| Compound | Symmetry | System | Method | Remark | Result |
|---|---|---|---|---|---|
| reactant complex of the gas-phase ligand exchange CuI + SiH3N(CH3)2 → Cu(N(CH3)2) + SiH3I | - | singlet | ωB97X-D3(BJ) | - | molar entropy at 298 K and 1 bar referenced to the isolated reactants -160.1 J/(mol K); total Hirshfeld charge of the reactant 1 fragment -0.21 e |
| gas-phase reaction Be(NEtMe)2 → Be(NHMe)(NEtMe) + C2H4 | - | - | PBE0-D3(BJ) | - | magnitude of the imaginary frequency at the transition state 724 cm-1; breaking C-H bond length in the transition state 1.780 Å; breaking N-C bond length in the transition state 1.572 Å; interatomic distance between nitrogen and hydrogen in the transition state, for the bond that forms 1.121 Å |
| the reaction Ta(CH3)3Cl* → Ta(CH3)2Cl* + CH3* on N-terminated ε-TaN(10-11) | - | - | RPBE//rev-vdW-DF2 | this method puts whole depositions too far uphill | ΔE_rxn (species adsorbed separately) -0.50 eV |
| gaseous Y(EtCp)2 | - | name: bis(ethylcyclopentadienyl)yttrium | ωB97M-V//ωB97X-D3(BJ) | not checked against measurements | IP_vert 4.54 eV; adiabatic ionization energy (rearranged cation) 4.19 eV |
| bare Si(100) p(2×2) surface with tilted dimers | - | C atom (bonded to 3 F and C) of intact adsorbed CF3COOH, coverage 0.85 per nm² | PBEsol ΔSCF on r2SCAN+rVV10 geometries | at best metastable, as a reacted form is lower; less sure, as electrons probably drifted into a level that the hole pulls down | C 1s core-electron binding energy (CEBE) from the adsorbate-free substrate's vacuum level on a scale anchored to one measured line 296.53 eV |
| bare Mo(110) surface | - | reaction Hf(MeCp)2Me(OMe) → Hf(MeCp)2Me* + OMe* (Hf(MeCp)2Me(OMe) = methoxo(methyl)bis(methylcyclopentadienyl)hafnium), 1.12 nm² cell | r2SCAN+rVV10 | this method missed its lab check on barriers; a higher saddle may lie on the way; crowded by its periodic images; the adsorbed molecule has a nearly broken bond | E_TS − E_IS, with the adsorbed state as initial state (IS) 0.66 eV |
| monoclinic HfO2 | P21/c, #14 | B(Hf), in its lowest form at each charge | DD-r2SCAN | the supercell may bias an open shell's anisotropy; not checked against measurements | lowest principal value of the force dipole tensor at defect charge q = 0 (positive when it dilates the crystal) -1.8 eV; second-largest principal component of the elastic dipole tensor for charge state 0 (positive if the defect expands the lattice) 2.9 eV; P_1 in the 0 charge state (elastic dipole principal values ordered P_1 ≥ P_2 ≥ P_3, positive for dilatation of the crystal) 4.5 eV |
| amorphous InGaZnO4 generated with a cooling rate of 3 K/ps | - | Ga atom (bonded to 5 O; 3.71 Å from the defect) at an O vacancy (charge +2; the missing O was bonded to 2 Ga and 1 Zn; nearest metals Ga at 1.9 Å, Ga at 2.0 Å, Zn at 2.7 Å, Zn at 2.8 Å and Zn at 3.2 Å) | LAK on r2SCAN geometries | such values missed their lab check; a learned potential made the glass; the sign means little, as η is near 1 | ⁷¹Ga QCC (C_Q) 15.7 MHz |
| gas-phase dissociative ionization e⁻ + MoCl3(NCMe)2 → MoCl2(NCMe)2⁺ + Cl + 2 e⁻ | - | NCMe: acetonitrile | PBE0-D3(BJ)//ωB97X-D3(BJ) | not checked against measurements | thermochemical threshold at 0 K 9.54 eV |
| gas-phase reaction Co(MeCp)(C2H4)2 → Co(MeCp)(C2H4) + C2H4 | - | - | r2SCAN-D4//PBE0-D3(BJ) | this method missed its lab check | bond dissociation enthalpy, ΔH_298 107.7 kJ/mol |
| Ir/Ru(0001) (single adatom, 1 ML H in fcc hollows) | - | including any reaction with the surface | RPBE | the same calculation in r2SCAN+rVV10 missed its lab check; it reacts with the surface, and a lower structure may well be missing | adatom binding energy E_b, free-atom reference (positive = bound) 4.99 eV |
| SiH4* on Ni/Si-terminated NiSi(111) with Si* preadsorbed at 2.6 nm⁻² | - | 1.16 nm² cell | RPBE//rev-vdW-DF2 | the same calculation in rev-vdW-DF2 missed its lab check on clean surfaces | chemisorption or physisorption energy (negative if bound) 0.11 eV; change in E_ads with respect to the pristine surface (positive = less strongly bound) -0.02 eV |
| oxygen ingress at the (111) face of iridium | - | the most weakly bound atom of an adsorbed layer of 5.2 O atoms/nm² (3 per cell), with the others left on the surface, from its most stable site on the surface to that up to 2.15 Å deep | RPBE on rescaled rev-vdW-DF2 geometries | not checked against measurements | overall electronic energy barrier (w/o ZPVE) 3.11 eV |
| gaseous Zn(OSiH3) | - | name: (siloxo)zinc | binary-encounter-Bethe (BEB) theory on Hartree-Fock orbitals with an ωB97M-V threshold | not checked against measurements | Maxwellian electron-impact ionization rate coefficient at T_e = 2 eV 2.5e-16 m³/s; Maxwellian electron-impact ionization rate coefficient at T_e = 3 eV 1.9e-15 m³/s; Maxwellian electron-impact ionization rate coefficient at T_e = 5 eV 1.2e-14 m³/s; Maxwellian electron-impact ionization rate coefficient at T_e = 10 eV 5.8e-14 m³/s |
| isolated system of one neutral potassium atom and one neutral silver atom | - | lowest electronic state found, head-on collision, by centre-of-mass energy | scalar-relativistic r2SCAN | not checked against measurements | classical turning point at 1000 eV 0.585 Å; classical turning point at 3000 eV 0.3979 Å |
| gaseous Al(tBu)Cl2 | - | name: (tert-butyl)dichloroaluminium | CCSD(T)//ωB97X-D3(BJ) | - | IP_vert 9.71 eV; adiabatic ionization potential 8.78 eV |
| HCN(ads) → CH(ads) + N(ads) on Al-terminated θ-phase CuAl2(001) | - | - | RPBE//rev-vdW-DF2 | the surface itself rearranges | E_a from the adsorbed reactant 1.00 eV |
| polar orthorhombic (Pca21) Hf0.5Zr0.5O2 with Al on 6.25% of the cation sites and compensating vacancies on 1.56% of the O sites | - | stress-free, one quasi-random Hf15Zr15Al2O63 cell, single domain, axis 1 the long one and 3 along the polarization as counted from fluorite | LDA | not checked against measurements | piezoelectric coefficient e33 -1.49 C m⁻²; piezoelectric coefficient e31 -1.29 C m⁻²; piezoelectric coefficient e32 -1.56 C m⁻²; piezoelectric coefficient e15 -0.26 C m⁻²; piezoelectric coefficient e24 0.96 C m⁻² |
| gas-phase reaction [InH2(OMe)]2 → 2 InH2(OMe) | - | - | CCSD(T)//PBE0-D3(BJ) | not checked against measurements | 298 K dissociation enthalpy 211.2 kJ/mol |
| P21/c Hf0.5Zr0.5O2 with 12.5% of the cations replaced by Lu and 12.5% by Nb | - | stress-free, one quasi-random Hf12Zr12Lu4Nb4O64 cell | r2SCAN | - | average clamped static dielectric constant 20.2; minimum principal static dielectric constant (clamped, constant strain) 16.3; intermediate principal static dielectric constant (strain-clamped) 21.1; greatest principal value of the static relative permittivity tensor at zero strain change 23.2 |
| the aqueous oxidation of the Ge-S bond of GeH2(OH)-SGeH3 (a cluster model of GeS2) by Br2 | - | 3 further explicit waters, etchant at 1 mol/L, multistep oxidation | r2SCAN-D4/SMD//B3LYP-D4 | this method missed its lab check; the change with temperature is unreliable; the vibrations don't confirm a saddle; B3LYP-D4 and ωB97M-V disagree, so the saddle may be misplaced | log₁₀(k_TST/s⁻¹) per bond (80 °C, [etchant] = 1 M) 6.4 |
| gas-phase reaction MoF4 → MoF3 + F | - | - | RPBE//PBE0-D3(BJ) | - | reaction enthalpy at 298 K 442.7 kJ/mol |
| β-Si3N4(10-10) with surface group densities of 4.5 nm⁻² for NH2 and 4.5 nm⁻² for NH | - | etch step (*N)3Si(OH) + H2O(g) → (*N)2Si(OH)2 + *NH (H2O breaking the Si-N back bond), 1.32 nm² cell | r2SCAN+rVV10 | - | change in zero-point energy upon adsorption, before reaction 0.08 eV |
| breakup of the free negative ion RhH(PF3)⁻ into Rh(PF3) and H⁻ fragments | - | - | ωB97M-V//ωB97X-D3(BJ) | not checked against measurements | dissociation energy at 0 K 3.35 eV |